Simulation summary

crystal & symmetry & theory & result \\
\hline
ScMn₆Si₆ & P6/mmm & r2SCAN+DMFT at 600 K with a fixed double counting, paramagnetic, with an assumed rate for phonons & electrical resistivity at 600 K from dynamical mean-field theory 97 micro-ohm cm \\
ScHfZr₄Ge₄ & P4/m & DFT (r2SCAN) & volume per atom 19.4 A^3/atom \\
Gd₃AlO & Pm3̄m & r2SCAN+rVV10 & bulk modulus B0 87 GPa \\
Al3VO6 & R3 & r2SCAN+U & net magnetization 0.00 Bohr magnetons per atom \\